Calculated properties

formula	symmetry	system	method	result
sodium bismuth sulfide	Fdd2	(010) facet, 8.7-Å-thick slab	PBEsol	average nearest-neighbor distance 2.670 Å; height difference between the highest and lowest nuclei in the film 5.956 Å; minimum interatomic distance 2.524 Å
In2Pd	-	thin (010)-oriented layer, approximately 7 Å in thickness, {100}-oriented in the parent tetragonal frame, gold in place of the outermost indium	PBEsol	average nearest-neighbor distance 2.726 Å; vertical distance between the top and bottom atoms 4.782 Å; shortest interatomic distance between a substituted site and the remainder of the film 2.709 Å